The Sb vacancy at the Sb-core 30° Shockley partial in aluminum antimonide (No. 216) (Burgers vector 1/6⟨112⟩, line along ⟨110⟩, glide plane (111), core structure: glide set, with its core atoms paired along the line, one defect per 17.5 Å of line) was studied in r2SCAN, where its core-centre distance of the minimum-energy site, charge -1 equals 1.1 Å and its excess Voronoi volume of its most stable site in the clean dislocation core, for charge state -1 equals 7.6 %.
Within PBEsol, an interstitial tungsten atom at a ⟨100⟩-type edge dislocation in tungsten (No. 229) (b = ⟨100⟩, line direction ⟨011⟩, slip plane (011), defect spacing of 8.9 Å along the line) is found to have a distance of the lowest-energy site from the dislocation core centre of 1.3 Å and an excess Voronoi volume of its most stable site in the clean dislocation core of 11.6 %.